calcium scandium sulfide (CaScS2) in P63/mmc | PET-OMAD-S (machine-learned potential) (remark: without LO-TO splitting) | highest optical phonon frequency at Γ 313 cm⁻¹
cesium sodium hafnium telluride (Cs2Na2HfTe4) in C222 | PET-OMat-S (machine-learned potential) | ΔHf -1.01 eV atom⁻¹
yttrium nickel copper silicide (YNiCuSi2) in I-4m2 | TM | N(E) within ~0.2 eV of EF 0.383 states/eV per atom
GePd2SiTi2 in R3m, +2.4% equibiaxial strain in (0001) | GGA-PBEsol (remark: doubtful) | mean high-frequency relative permittivity 21.87 | polarization-averaged long-wavelength refractive index 4.676
ZrV2C2 in Immm | PET-MAD-S 1.6 (machine-learned potential) | G_Hill 105.1 GPa | VRH Young's modulus 263.1 GPa | ν (Hill average) 0.252 | longitudinal acoustic velocity (polycrystalline average) 7.424 km s⁻¹ | transverse elastic wave velocity in the polycrystal 4.275 km s⁻¹ | θD from elastic constants 608.3 K
Ag2GeHgS4 in I-42m, -2% equibiaxial strain in (001) | GGA-PBEsol | calculated direct band gap 0.167 eV
CaFH3K2 in Immm, -1% equibiaxial strain in (001) | DFT-LDA | strain energy Es 0.893 meV per atom | ⟨σ∥⟩ (tension positive) -0.844 GPa
YCd2SbO6 in R3, +0.75% shear strain between [0001] and [11-20] | MACE-MPA-0 (machine-learned potential) (remark: without LO-TO splitting) | highest optical phonon frequency at Γ 669 cm⁻¹